We ran DFT (LDA) on Ga2InAlSb4 (P-42m, No. 111) (remark: doubtful: it includes the strain energy of another functional's geometry) and found that its energy relative to the composition-weighted average of Al3InSb4 and InGa3Sb4 in their P-43m forms is 3.107 meV per atom.

We ran DFT (LDA) on an atomically thin sheet of YCI (C2/m, No. 12) (1-layer) and found that its N(E) within ~0.2 eV of EF is 0.255 states/eV per atom.

We ran PBE+rVV10L on the (110) surface plane of AlInN2 (I-42d, No. 122) (film 6.6 angstroms in thickness) and found that its conduction band minimum below the vacuum level is 4.33 eV.

We ran DFT-PBE on the (10-10) surface plane of Zr2HfN3 (P-3m1, No. 164) (film 5.5 angstroms in thickness) and found that its work function is 3.78 eV.

When Al replacing C (AlC) (site 2 of 2) in GeC3O8 (C2, No. 5) (on 1 of 6 sublattice sites) is calculated with DFT (LDA), the cell spin magnetic moment is 1 μ_B and the highest spin magnetic moment among all atomic sites is 0.302 μ_B.

We ran DFT-PBE on the (110) surface plane of tetragonal tungsten disilicide (film 9.1 angstroms in thickness) and found that its theoretical bandgap is 0.00 eV. In experiments on WSi2 (hexagonal, P6222), the band gap is 0.4 eV (film, from temperature dependence of resistivity, resistivity versus temperature).

When W replacing Re (WRe) in cesium hexachlororhenate (Cs2ReCl6) (Fm-3m, No. 225) (on 1 of 4 sublattice sites) is calculated with DFT-r2SCAN, the theoretical largest eigenvalue gap in the neighborhood of the Fermi level is 1.009 eV and the theoretical energy of the lowest unoccupied state relative to the highest occupied state is 0.000 eV.

When Ga4InAlN6 (Cmm2, No. 35) is calculated with DFT-PBEsol, the theoretical bandgap is 0.72 eV.